Computed values

## rhombohedral Sb
N12 results
remark: doubtful
average DOS within approximately ±0.4 eV of the Fermi level: 0.145 states/eV per atom

## monoclinic MnAl5 (P21/m)
HSE06 hybrid DFT results
average DOS within approximately ±0.4 eV of the Fermi level: 0.336 states/eV per atom

## rhombohedral Y2TeSe (R3m)
r2SCAN+SOC results
remark: doubtful: the average over energy may be far from the value at the Fermi level itself, and can even change the other way
average DOS within approximately ±0.4 eV of the Fermi level: 0.339 states/eV per atom

## RuNiSi (Pnma)
v2-sregTM results
average DOS within approximately ±0.4 eV of the Fermi level: 0.806 states/eV per atom

## tetragonal YNiSi (I41md), copper incorporated on the nickel sublattice, 1 in 10
HSE06 hybrid DFT results
average DOS within approximately ±0.4 eV of the Fermi level: 0.489 states/eV per atom

## tetragonal SrCuO2, calcium incorporated on the strontium sublattice, 1 in 8
HISS results
average DOS within approximately ±0.4 eV of the Fermi level: 0.136 states/eV per atom

## BiSb2GaTe6 (P1)
DFT-LDA results
remark: doubtful: the cell's symmetry or starting geometry may have kept it from a lower structure
average DOS within approximately ±0.4 eV of the Fermi level: 0.294 states/eV per atom

## Y2HfN3 (P-3m1), neutral N vacancy (next to 3 Hf and 3 Y), 24-atom cell
HSE06 hybrid DFT results
average DOS within approximately ±0.4 eV of the Fermi level: 0.193 states/eV per atom